DFT results

At the PBEsol level, La2Pd2Cu in C2/m, no. 12 shows a mean density of states in a window of roughly ±0.4 eV centred on EF of 0.744 states/eV per atom.